First-principles data

compound	case	method	remark	result
bare Cu(111)	O atom (bonded to H and Si, and to Cu of the surface) of intact adsorbed SiMe3(OH), coverage 1.14 per nm²	r2SCAN ΔSCF on r2SCAN+rVV10 geometries	its lab check passed, but had no case like this	O 1s core-level binding energy (CLBE, Fermi-level reference, aligned to one measured peak) 532.40 eV
clean monoclinic HfO₂(001) slab	surface O atom (bonded to 2 Hf, and to Mo of the adsorbate; 0.3 Å below the adsorbate-free surface's top heavy atom) beside intact adsorbed MoF6, coverage 0.95 per nm²	HSE06 ΔSCF on r2SCAN+rVV10 geometries	its lab check passed, but had no case like this; the surface is metastable, as it has a lower form; partly dissociated, with a bond stretched by over 18%; at best metastable, as a reacted form is lower; a bond of the surface opens; less sure, as electrons probably drifted into a level that the hole pulls down	O 1s core-level binding energy (CLBE, from the surface's pre-adsorption vacuum level, aligned to one measured peak) 537.54 eV; O 1s BE shift from the substrate signal 1.49 eV
hydroxyl-covered wurtzite-type ZnO(0001) bearing 5.6 bridge-bonded OH groups per square nanometer	surface O atom (bonded to H and Zn, and to Cl of the adsorbate; donating an H bond to O; 0.5 Å above the adsorbate-free surface's top heavy atom) beside intact adsorbed ClF3, coverage 0.92 per nm²	PBEsol ΔSCF on r2SCAN+rVV10 geometries	its lab check passed, but had no case like this; the slab has an unscreened polarization field; partly dissociated, with a bond stretched by over 18%; the slab's own field lowers the top's lines by roughly 0.2 eV against the substrate's; at best metastable, as a reacted form is lower; a bond of the surface opens	O 1s core-level binding energy (CLBE, from the surface's pre-adsorption vacuum level, aligned to one measured peak) 535.33 eV; O 1s BE shift from the substrate signal 1.81 eV
Si₀.₅Ge₀.₅(100) passivated with OH on the Si end and H on the Ge end of every dimer, switching sides from one dimer to the next in the row	surface O atom (bonded to Si, and to Al of the adsorbate; level with the adsorbate-free surface's top heavy atom) beside the adsorbed product of the step O-H* + AlMe3 → O-AlMe2* + CH4, coverage 0.82 per nm²	r2SCAN ΔSCF on r2SCAN+rVV10 geometries	its lab check passed, but had no case like this; one random arrangement of the alloy; the product may have lower forms	O 1s core-level binding energy (CLBE, from the surface's pre-adsorption vacuum level, aligned to one measured peak) 535.38 eV
hydroxylated (111) surface of bixbyite-type In₂O₃ with a bridging OH coverage of 3.4 nm⁻²	surface O atom (bonded to 2 H and In; donating 2 H bonds to O; 0.9 Å above the adsorbate-free surface's top heavy atom) beside reacted HCOOH (split into CHO2 (on In) and H (on O)), coverage 0.56 per nm²	HSE06 ΔSCF on r2SCAN+rVV10 geometries	other products may be lower	O 1s core-level binding energy (CLBE, from the surface's pre-adsorption vacuum level, aligned to one measured peak) 537.76 eV; O 1s BE shift from the substrate signal 3.93 eV
α-cristobalite SiO2(101) with 4.9 single silanols per nm²	O atom (in C10H10LaO3; bonded to O and C; one of 2 alike) of the adsorbed product of the step O-La(C5H5)2* + O3 → O-La(C5H5)(C5H5O3)* (earlier: LaCp3 binds at O-H and loses Cp as CpH), coverage 0.61 per nm²	r2SCAN ΔSCF on r2SCAN+rVV10 geometries	its lab check passed, but had no case like this; the product may have lower forms; less sure, as electrons probably drifted into a level that the hole pulls down	O 1s core-level binding energy (CLBE, from the surface's pre-adsorption vacuum level, aligned to one measured peak) 538.47 eV; O 1s BE shift from the substrate signal 0.50 eV; final-state term of ΔEB(O 1s) relative to the substrate peak -0.60 eV
bare Ta(110) slab	O atom (bonded to 3 Ta of the surface) of adsorbed atomic O, coverage 0.81 per nm²	r2SCAN ΔSCF on r2SCAN+rVV10 geometries	-	O 1s core-level binding energy (CLBE, Fermi-level reference, aligned to one measured peak) 530.62 eV
half-monolayer (2×1) phase of O in triply coordinated sites on Mo(110)	surface O atom (bonded to 3 Mo, and to Hf of the adsorbate; 0.2 Å above the adsorbate-free surface's top heavy atom) beside intact adsorbed HfCp2Cl2, coverage 0.89 per nm²	RPBE ΔSCF on r2SCAN+rVV10 geometries	its lab check passed, but had no case like this	O 1s core-level binding energy (CLBE, Fermi-level reference, aligned to one measured peak) 530.74 eV